Computed values

With DD-PBE0, we obtain for an O-O dimer formed by self-trapped holes (peroxide, defect charge +2) in an amorphous oxide with cation ratio In:Ga:Zn = 1:3:2 (on atoms within a few Å of an O site at the VBM, initially bonded to Zn (1.90 Å), Zn (1.91 Å) and In (2.06 Å), EF at the CBM, relative to the defect-free film) (remark: a learned potential made the glass; not checked against measurements, and a related check on crystals missed; one site in one model) an E_f (q = +2) of 5.50 eV.
With RPBE//rev-vdW-DF2, we obtain for TaHF4 adsorbed on Al-terminated Al3Ta(110) (remark: the same calculation in rev-vdW-DF2 missed its lab check) an E_form (ref. Ta(s), HF(g), H2(g)) of -5.06 eV.